Simulation summary

α-cristobalite SiO2(101) with an F coverage of 4.9 nm⁻², ligand transfer F* + Al(C2H5)3 → C2H5* + AlF(C2H5)2, which hands C2H5 to a top Si atom (originally bonded to 3 O and 1 F), 1.63 nm² cell
functional: r2SCAN+rVV10
remark: not checked against measurements
adsorption energy before reaction (negative if bound): -0.68 eV
reaction energy (from the separated reactants to the separated products): -0.84 eV
reaction energy (from the separated reactants to the adsorbed products, before desorption): -1.44 eV
desorption energy of the gaseous product: 0.61 eV